Simulation summary

reaction Ru(CH3)(Cp)* → Ru(Cp)* + CH3* on Ru(0001) | harmonic transition-state theory on optB88-vdW//rev-vdW-DF2 (remark: the same calculation in rev-vdW-DF2 missed its lab check on barriers; the barrier may be far too high, as the top wasn't joined to the reactant; no saddle, as the path falls straight to the products) | lg(k_rev/s⁻¹) at 300 °C, site-normalised, unit coverages 4.3
the reaction Zn(C2H5)Cl* → ZnCl* + C2H5* on Ir(111) | harmonic transition-state theory on RPBE//rev-vdW-DF2 | lg(k_rev/s⁻¹) at 300 °C, site-normalised, unit coverages 0.8 | log10 of the reactive uptake coefficient per gas-surface collision at T = 300 °C -5.8
BBr2(ads) → BBr(ads) + Br(ads) on the Mo(110) surface | harmonic transition-state theory on optB88-vdW//rev-vdW-DF2 (remark: the same calculation in rev-vdW-DF2 missed its lab check on barriers; no saddle, as the path falls straight to the products; a reactant or product has no intact minimum) | lg(k_rev/s⁻¹) at 300 °C, site-normalised, unit coverages 0.7
Rh(CH2CHCH2)2(CH2CHCH)* fragmentation step giving Rh(CH2CHCH2)2* + CH2CHCH* on an Rh(100) slab | harmonic transition-state theory on optB88-vdW//rev-vdW-DF2 (remark: the same calculation in rev-vdW-DF2 missed its lab check on barriers; the path may not begin at the reactant's pose) | lg(k_rev/s⁻¹) at 300 °C, site-normalised, unit coverages 8.9